At the MACE-MPA-0 (machine-learned potential) level, trigonal Al2Ni (P-3m1) shows an E_form of -0.31 eV/atom. At the WC level, HfZrO4 (P21/c) (remark: doubtful: it includes the strain energy of another functional's geometry) shows an E_form of -3.60 eV/atom. At the PET-OMat-S (machine-learned potential) level, HfZrNbTe6 (P3m1) (remark: doubtful: it includes the strain energy of another functional's geometry) shows an E_form of -0.68 eV/atom. According to DFT-PBEsol, tetragonal Hf2N2O (I4/mmm) has an E_form of -2.34 eV/atom.